Calculated properties

## CrRu (No. 221)
DFT (PBEsol) results
volume: 12.7 Å³ per atom